bare C54 TiSi2(001) surface, reaction Mo(NtBu)2(NMe2)2 → Mo(NtBu)(NMe2)2* + NtBu* (Mo(NtBu)2(NMe2)2 = bis(tert-butylimido)bis(dimethylamido)molybdenum), 1.57 nm² cell by rev-vdW-DF2//r2SCAN+rVV10 (remark: not checked against measurements; other bonds change too; the slab has a lower form) → adsorbed-product state energy with respect to the isolated reactants (with annealing of the surface) -4.31 eV
the reaction BH2Cl* → BH2* + Cl* on Ni(111) by rev-vdW-DF2 (remark: not checked against measurements) → ΔE_r (each adsorbed species calculated separately) -0.34 eV
cyclo[CCCHCHCHCH]* → cyclo[CCCCHCHCH]* + H* on the Al-terminated (110) surface of Al3Ti by rev-vdW-DF2 (remark: not checked against measurements) → ΔE_r (each adsorbed species calculated separately) 0.57 eV
SiCl2F(ads) → SiClF(ads) + Cl(ads) on Si-terminated PtSi(011) (axes b < a < c) by r2SCAN+rVV10//rev-vdW-DF2 (remark: not checked against measurements) → ΔE_r (each adsorbed species calculated separately) -0.31 eV